Computed values

compound & space group & case & functional & remark & surface energy σ [J/m^2] \\
\hline
Sc$_4$Ag$_2$ZnGa(11$\bar{2}$0) & R$\bar{3}$m & 7.1 Å film & SOGGA & doubtful: it includes the strain energy of another functional's geometry & 1.44 \\
NbMoGe$_4$(100) & C2/m & 12.5 Å film & HSE06 & doubtful: it includes the strain energy of another functional's geometry & 1.52 \\
PtPd$_2$Au(10$\bar{1}$0) & R$\bar{3}$m & 8.0 Å film & EAM (force field) & - & 1.73 \\
Sc$_2$Cu$_2$Sn(100) & P4/mbm & 7.1 Å film & LDA & doubtful: it includes the strain energy of another functional's geometry & 1.63 \\